First-principles data

r2SCAN+rVV10 gives rutile TiO2 with 2 Ti replaced by Al and 1 oxygen vacancy in a supercell of 8 formula units (lowest-energy configuration found, (001) film under +2% biaxial strain, space group Cm) (remark: not checked against measurements) an O contribution to the valence band maximum of 0.97, a CBM Ti fraction of 0.89 and a CBM O fraction of 0.09.
HSE06 on r2SCAN geometries predicts that an O atom (bonded to 2 In and 2 Zn at 1.94 to 2.28 Å) in amorphous In-Ga-Zn oxide (In:Ga:Zn = 4:2:3) (defect-free, quenched sample 1) (remark: such values missed their lab check; a learned potential made the glass) has a C_Q(¹⁷O) of 1.90 MHz.
r2SCAN+rVV10 predicts that (3-aminopropyl)triethoxysilane adsorbed on TiN(111), with a full layer of NH in the places of the next N (molecularly adsorbed at 0.68 per nm²) (remark: an idealized termination) has a total Bader charge summed over the adsorbate atoms, net of nuclear charge of -0.01 e and a work function change upon adsorption of -0.18 eV.
transition-state theory on r2SCAN+rVV10 gives the reaction CH3O3S* + H2O → MeSO3H + OH* at a full inhibitor layer of methanesulfonic acid (bound by MeSO3H → CH3SO3* + ½ H2; 5.4 per nm²) on bare Cu(111) (1.48 nm² cell, gas at 10 Pa) (remark: this method missed its lab check on layers' densities and losses; other bonds change too) a common logarithm of the rate coefficient for the reverse process (per second) at 250 °C of 8.5, an Ea,des of the gaseous product at 250 °C (Arrhenius) of 1.07 eV, a log10(ν_des / s⁻¹) of the gaseous product at 250 °C of 17.8, a base-10 logarithm of the product desorption rate constant in s⁻¹ at 250 °C of 7.5 and a log10 of the reactive sticking coefficient at 250 °C of -6.8.